{"formula": "K3NaF4 (potassium sodium fluoride)", "sg": "Pm-3m", "xc": "HSE06", "theoretical smallest direct gap [eV]": 7.74, "theoretical density [g/cm³]": 2.49, "formation energy with respect to competing phases [meV/atom]": 54}
{"formula": "NaAlSBr2", "sg": "Ima2", "xc": "r²SCAN", "magnetic moment per atom [μB/atom]": 0.00}
{"formula": "NaLiS (sodium lithium sulfide)", "sg": "Pnma", "xc": "r2SCAN+rVV10", "E_form [eV/atom]": -1.41}
{"formula": "ZnIn2Se4", "sg": "P-42m", "xc": "r2SCAN+rVV10", "magnetic moment per atom [μB/atom]": 0.00}
{"formula": "Cr4As2O9", "sg": "P321", "xc": "r2SCAN+rVV10", "theoretical smallest direct gap [eV]": 2.57}
{"formula": "LaMgAuP2 (lanthanum magnesium gold phosphide)", "sg": "P3m1", "xc": "r²SCAN", "theoretical density [g/cm³]": 6.44, "formation energy with respect to competing phases [meV/atom]": -13, "cohesive energy per atom [eV/atom]": 4.24}
{"formula": "HgB3O5", "sg": "P-1", "xc": "r²SCAN", "mean atomic volume [Å³/atom]": 12.4}
{"formula": "NaYTe2 (sodium yttrium telluride)", "sg": "R-3m", "xc": "PBE", "mean atomic volume [Å³/atom]": 32.1}
{"formula": "SrMgC4 (strontium magnesium carbide)", "sg": "R32", "xc": "r²SCAN", "magnetic moment per atom [μB/atom]": 0.00}
{"formula": "EuPd2Au intermetallic", "sg": "P4/mmm", "xc": "r²SCAN", "magnetic moment per atom [μB/atom]": 0.00}
{"formula": "Co3Sb4O6F6", "sg": "R3", "xc": "r2SCAN+U", "magnetic moment per atom [μB/atom]": 0.00}
{"formula": "KMnCr2Te3 (potassium manganese chromium telluride)", "sg": "Pm", "xc": "PBE", "magnetic moment per atom [μB/atom]": 0.00}
{"formula": "RbAlMo2O8", "sg": "P-3m1", "xc": "r²SCAN", "E_form [eV/atom]": -2.44}
{"formula": "Ra3Pr2O6 (radium praseodymium oxide)", "sg": "R3", "xc": "r²SCAN", "theoretical density [g/cm³]": 7.46, "formation energy with respect to competing phases [meV/atom]": 65}
{"formula": "AgCoNI3", "sg": "P-31m", "xc": "r2SCAN+U+rVV10", "mean atomic volume [Å³/atom]": 37.2}
{"formula": "YAlF6 (yttrium aluminum fluoride)", "sg": "Fm-3m", "case": "non-spin-polarized", "xc": "PBE", "incompressibility [GPa]": 91}